[r2SCAN molecular dynamics] bare Al(111), recoil ejection of Al from the surface, kick 25° from the outward normal at a random open azimuth to the Al atom, which has 9 Al-Al bonds to the surface and is outermost, 0.83 nm² cell at 0 K, one trajectory after a recoil of 5.38 eV: height gained by the aluminum atom after 75.45 fs = 3.51 Å, height gained by the aluminum atom after 92.78 fs = 4.02 Å, height gained by the aluminum atom after 115.39 fs = 4.56 Å, height gained by the aluminum atom after 140.2 fs = 5.05 Å